Calculated properties

HfTaC₂ (space group R3̄m); r2SCAN with the coupling to phonons; r2SCAN Sommerfeld coefficient 3.95 mJ/(mol K²)
CaNiGeN (space group P4/nmm); r2SCAN with the coupling to phonons; r2SCAN Sommerfeld coefficient 2.92 mJ/(mol K²)